First-principles data

## TiN (100), bare, reaction [C4H9S]* + TiBr4 → Br* + [C4H9S]TiBr3 at a full inhibitor layer of butanethiol (bound by BuSH → C4H9S* + ½ H2; 5.6 per nm²), less one molecule per cell,, simulation cell cross-section 1.78 nm²
optB88-vdW//r2SCAN+rVV10 results
remark: not checked against measurements; in the adsorbed product the ligand only bridges to the surface; other bonds change too; the reference layer relaxed to a lower form
reaction energy (from the separated reactants to the adsorbed products): -0.31 eV

## aminated m-HfO$_2$(001) (3.8 μ-NH$_2$ and 3.8 μ-OH per nm²), reaction MoOCl4 → MoOCl3* + Cl*, simulation cell cross-section 1.06 nm²
rev-vdW-DF2//r2SCAN+rVV10 results
remark: not checked against measurements; the slab has a lower form
reaction energy (from the separated reactants to the adsorbed products): -1.29 eV